First-principles data

We ran PBEsol on rescaled r²SCAN geometries on an unsupported nanowire of diameter 0.79 nm with its axis along [110], made of cubic OsSi (osmium monosilicide) [#221] (16 atoms per repeat, as Os8Si8, 300 K, current along the wire) (remark: not checked against measurements) and found that its ballistic Landauer conductance is 6.38 G₀, its specific ballistic conductance G$_b$/A is 1.01 ×10¹⁵ S/m², its ratio of ballistic conductance per cross-sectional area to that of the bulk is 2.15, its electrical conductivity normalized to the bulk value for the same constant relaxation time is 0.872 and its G↑/(G↑ + G↓) in the ballistic limit (↑ = majority spin) is 46 %.